Within LAK on r2SCAN geometries, C2/m β-Ga2O3 with 1.67% W substitution on the Ga sublattice (6.3×10²⁰ dopants/cm³) (ordered array of neutral impurities, 6 nearest-neighbor O, pure host's r2SCAN lattice, local symmetry C_s, spin-orbit coupling neglected) (remark: not checked against measurements; dopant states pin the Fermi level, so the carrier count is an estimate) is found to have an E_F − E_C (rigid-band approximation, undoped host at the same electron concentration) of 0.231 eV and a density of states at E_F with the host bands unperturbed and E_F shifted to give the same electron concentration of 5.2e+20 per eV per cm³. Within HSE06 on r2SCAN geometries, Ge (Fd-3m) with Sb on 0.781% of the Ge sites (3.4×10²⁰ cm⁻³) (periodic array of neutral dopants, at the undoped r2SCAN lattice, no spin-orbit coupling, conduction band edge taken at L) (remark: not checked against measurements) is found to have an E_F − E_C (rigid-band approximation, undoped host at the same electron concentration) of 0.293 eV and a density of states at E_F with the host bands unperturbed and E_F shifted to give the same electron concentration of 2e+21 per eV per cm³.